Calculated properties

W3Mo(100) surface (space group P4/nmm), slab thickness = 4.7 Å by DFT-r2SCAN -> average nearest-neighbor distance 2.577 Å, extent of the slab's atomic coordinates along the surface normal 3.038 Å, smallest interatomic separation 2.307 Å
Bi8Te3SeS2 (space group Pm) by r2SCAN+D3(BJ) -> cell volume per atom 32.1 Å^3/atom
Mn2IrSi (space group F-43m), As_Si center, substitution level 1/8 by mBEEF (remark: doubtful) -> DOS near EF (about ±0.4 eV) 0.511 states/eV per atom, DOS spin polarization near EF 98.29 %, total spin moment ms of the cell 25 μB, largest atomic spin magnetic moment 3.397 μB
SrCoN2 (space group Cmce) by DFT (LDA) -> theoretical band gap 0.00 eV
Ga3Al3P4As2 (space group Cm), neutral Ga-on-As antisite (site 2 of 2), 36-atom cell by DFT-HSE06 (remark: doubtful: the moment doesn't fit the electron count, so bands are partly filled on this k-mesh) -> theoretical widest gap in the density of states around EF 0.808 eV, theoretical ε(lowest unoccupied) − ε(highest occupied) 0.000 eV, total spin moment ms of the cell 1 μB, largest atomic spin magnetic moment 0.195 μB
FeAuZn(110) surface (space group P4/nmm), slab thickness = 8.3 Å by DFT-PBEsol -> theoretical band gap 0.00 eV
Ru3GeSi2 (space group P4/mmm) by DFT-r2SCAN -> cell volume per atom 12.8 Å^3/atom
CoSn4(001) surface (space group I41/acd), slab thickness = 17.3 Å by DFT-PBEsol -> surface formation energy 0.61 J/m^2
full-Heusler TiNi2Sn by DFT-HSE06 -> theoretical band gap 0.00 eV; vs measured: band gap = 0 eV (Heusler, a metal, no gap)
Mo2SeTe3 (space group C2/m) by r2SCAN+rVV10 -> hole effective mass mh* harmonically averaged over directions 1.928 m0
Ga5AlPSb5 (space group P1), neutral P_Ga center (site 3 of 5), 24-atom cell, chemical potentials of the pure elements by optPBE-vdW (remark: doubtful: it includes the strain energy of another functional's geometry) -> formation enthalpy 1.80 eV
Ta2CrMo2Fe (space group C2/m) by SevenNet-0 (machine-learned potential) -> cell volume per atom 15.2 Å^3/atom
TiNb3C2As2 (space group P3m1), Ag_Ti center, substitution level 1/4 by DFT-HSE06 -> DOS near EF (about ±0.4 eV) 0.254 states/eV per atom
ZrVSe4 (space group P21) by DFT-HSE06 (remark: doubtful: it includes the strain energy of another functional's geometry) -> ΔEf -1.02 eV/atom
Sn4SbAs2 (space group I-42m), Cd_Sb center, substitution level 1/5 by DFT-PBEsol -> DOS near EF (about ±0.4 eV) 0.321 states/eV per atom
CrFe2Al(110) surface (space group P4/mmm), slab thickness = 7.8 Å by rev-vdW-DF2 -> work function Φ 5.04 eV